First-principles data

We ran r2SCAN+rVV10//rev-vdW-DF2 on Si-terminated PtSi(011) with adsorbed cyclo[CH(SiCl)CHCHCHCH] (axes b < a < c) (remark: the same calculation in rev-vdW-DF2 missed its lab check) and found that its formation energy (against HCl(g), SiH4(g), CH4(g) and H2(g)) is 3.63 eV.

When AbA-BcB-CaC-AbA stacked 4-layer MoS₂ (bottom-up stacking notation, uppercase anions) is calculated with DFT-LDA (remark: not checked against measurements; the LDA lacks long-range dispersion), the interlayer binding energy (per interface) is 12.64 meV/Å².

We ran DLPNO-CCSD(T)/CBS//B3LYP-D4 plus ωB97M-V/SMD solvation on the aqueous cleavage of the Si-Si bond of Si(OH)3-SiH3 (a cluster model of silicon) by water (3 further explicit waters, in pure water, associative path) (remark: this method missed its lab check) and found that its Gibbs energy of the product complex relative to the separated reactants (25 °C) is -96.5 kJ/mol.

We ran binary-encounter-Bethe (BEB) theory on Hartree-Fock orbitals with an ωB97M-V threshold on gaseous Pt(CO)2(PF3) (name: dicarbonyl(trifluorophosphine)platinum) (remark: not checked against measurements; Hartree-Fock's electronic state may differ from DFT's) and found that its total electron-impact ionization cross section at 70 eV is 14.7 Å², its total electron-impact ionization cross section at 100 eV is 15.3 Å², its total electron-impact ionization cross section at 200 eV is 13.4 Å², its total electron-impact ionization cross section at 500 eV is 8.54 Å² and its total electron-impact ionization cross section at 1000 eV is 5.36 Å².